Calculated properties

NbAu2 (P6/mmm), Ni substituting for Au, 1 in 18
functional: r2SCAN+rVV10
substitution energy: -0.16 eV

In4NAs3 (P21), Pb substituting for In (site 2 of 4), 1 in 16
functional: r2SCAN+SOC
remark: doubtful: it includes the strain energy of another functional's geometry
substitution energy: 0.65 eV

TiCoSi (P$\bar{6}$2m), Bi substituting for Co, 1 in 9
functional: r2SCAN
substitution energy: 3.97 eV

rhombohedral Bi2Se3 (R-3m), Be substituting for Bi, 1 in 14
functional: PET-OMAD-S+D3(BJ) (machine-learned potential)
substitution energy: 0.55 eV

Sc2FePt (Fm-3m), Ni substituting for Fe, 1 in 8
functional: PBEsol
substitution energy: -0.72 eV

In$_3$GaAs$_4$ (Amm2), Ge substituting for Ga, 1 in 4
functional: vdW-DF3-opt2
remark: doubtful: it includes the strain energy of another functional's geometry
substitution energy: 0.91 eV

In$_7$GaAs$_6$Sb$_2$ (Pm), Sn substituting for In (site 6 of 7), 1 in 14
functional: HSE06
remark: doubtful
substitution energy: 1.15 eV

chalcopyrite CuGaSe2 (I-42d), Zr substituting for Cu, 1 in 8
functional: PET-OMat-S (machine-learned potential)
substitution energy: 0.75 eV

SrNi$_2$Zn$_3$ (P6/mmm), Ag substituting for Ni, 1 in 12
functional: PBEsol
substitution energy: 0.25 eV

chalcopyrite MgSiP$_2$, Sr substituting for Mg, 1 in 10
functional: PBEsol
substitution energy: 0.00 eV

FeAl$_6$Ge$_2$ (P31m), As substituting for Ge, 1 in 12
functional: HSE06
substitution energy: -0.46 eV

L12 Ni3Ge (Pm-3m), Nb substituting for Ni, 1 in 24
functional: rev-vdW-DF2
remark: doubtful: it includes the strain energy of another functional's geometry
substitution energy: 0.87 eV

Mg$_3$Y$_2$Cu (R$\bar{3}$m), Fe substituting for Cu, 1 in 4
functional: MACE-MPA-0 (machine-learned potential)
substitution energy: 1.18 eV

ZrPt$_3$Se$_5$Te$_3$ (P3m1), S substituting for Se (site 5 of 5), 1 in 15
functional: LDA
remark: doubtful: it includes the strain energy of another functional's geometry
substitution energy: -0.51 eV

V$_7$Ni (Im$\bar{3}$m), Cu substituting for Ni, 1 in 4
functional: HSE06
substitution energy: 0.97 eV

Mg3Y3Cu2Zn (P31m), Ni substituting for Cu, 1 in 6
functional: MACE-MPA-0 (machine-learned potential)
substitution energy: -0.28 eV

ScRu$_2$Ga$_2$ (P4/mbm), Sn substituting for Ga, 1 in 12
functional: N12
remark: doubtful: it includes the strain energy of another functional's geometry
substitution energy: 0.75 eV

MgHgS$_2$ (R$\bar{3}$m), I substituting for S, 1 in 14
functional: WC
remark: doubtful: it includes the strain energy of another functional's geometry
substitution energy: 1.09 eV

WC-type TaN, Cd substituting for Ta, 1 in 18
functional: SevenNet-l3i5 (machine-learned potential)
substitution energy: 3.83 eV

Ba2CdPoO6 (Fm-3m), Cl substituting for O, 1 in 24
functional: r2SCAN+rVV10
remark: doubtful
substitution energy: 1.48 eV

Ba$_2$ZrCrO$_6$ (Fm$\bar{3}$m), Mo substituting for Cr, 1 in 4
functional: r2SCAN
remark: doubtful
substitution energy: -2.20 eV

ZrTi3V2C6 (C2/m), Pb substituting for V, 1 in 6
functional: r2SCAN
remark: doubtful: two programs disagree under PBEsol
substitution energy: 8.09 eV

MgRuIn$_2$ (Cmcm), Fe substituting for Ru, 1 in 6
functional: LDA
remark: doubtful: it includes the strain energy of another functional's geometry
substitution energy: 0.89 eV

Ba$_2$AgAu$_4$Sb$_3$ (C222), Mg substituting for Au (site 3 of 3), 1 in 12
functional: PBEsol
substitution energy: 0.41 eV

BaPbHf$_2$O$_6$ (Amm2), Zr substituting for Hf, 1 in 6
functional: PBEsol
substitution energy: 0.22 eV

Sc$_2$Rh$_5$AlB$_2$ (P4/mbm), C substituting for B, 1 in 8
functional: PET-OMat-S (machine-learned potential)
substitution energy: 2.02 eV

L12 TaCo$_3$, Mo substituting for Co, 1 in 24
functional: PBEsol
substitution energy: 1.25 eV

Cd$_5$HgSe$_3$Te$_3$ (P3m1), I substituting for Se (site 1 of 3), 1 in 9
functional: r2SCAN
substitution energy: 0.86 eV

Cd$_3$Zn$_2$SeTe$_4$ (F222), Sb substituting for Te (next to 2 Cd and 2 Zn), 1 in 12
functional: r2SCAN
substitution energy: 1.75 eV

BeZn$_3$Te$_4$ (P$\bar{4}$m2), Se substituting for Te (next to 2 Be and 2 Zn), 1 in 16
functional: PBEsol
substitution energy: -0.47 eV

Y$_3$Ir$_2$Pd (C2/m), Cd substituting for Pd, 1 in 4
functional: optB88-vdW
remark: doubtful: it includes the strain energy of another functional's geometry
substitution energy: 1.35 eV

BaScP2O8 (P-3m1), Si substituting for P, 1 in 6
functional: PBEsol
substitution energy: 1.86 eV